DFT results

Formula & Space group & System & Theory & Remark & Result \\
\hline
Au3Sn2Bi & P21/m & - & WC & - & density of states within about 0.4 eV of the Fermi level 0.410 states/eV per atom \\
AuPt$_{12}$Mg$_{3}$ & P4/mmm & Zn on the Mg site (site 1 of 2), on 1 of 6 sublattice sites & hybrid DFT (HSE06) & - & density of states within about 0.4 eV of the Fermi level 0.628 states/eV per atom \\
Al$_{2}$Zn$_{2}$MgBa & P$\bar{3}$m1 & neutral Mg vacancy, simulation box of 24 atoms & hybrid DFT (HSE06) & - & density of states within about 0.4 eV of the Fermi level 0.389 states/eV per atom \\
VCrFeGa & F-43m & - & DFT (r2SCAN) & doubtful & density of states within about 0.4 eV of the Fermi level 0.791 states/eV per atom; spin polarisation near the Fermi level -8.86 %; largest spin moment on one atom 2.543 μB \\